Calculated properties

| formula | case | method | remark | lg(k/s⁻¹) per bond from Eyring theory at 80 °C and c(preassociated etchant) = 1 mol/L |
|---|---|---|---|---|
| aqueous-phase scission of the Si-O linkage by HF with H$_{3}$O⁺ in the Si(OSiH$_{3}$)$_{2}$(CH$_{3}$)-OSiH$_{3}$ cluster representing a low-κ organosilicate dielectric | 3 extra explicit H2O, [preassociated etchant] = 1 M, associative mechanism | r2SCAN-D4/SMD//B3LYP-D4 | this method missed its lab check; the change with temperature is unreliable | -1.3 |